DFT results

ordered Al0.5Ga0.5N (P-4m2, tetragonal), superlattice with a 4 + 4 repeat | DFT-PBEsol | theoretical band-gap energy 2.45 eV
DyIrSi3 (I4mm, tetragonal) | MVS | theoretical band-gap energy 0.00 eV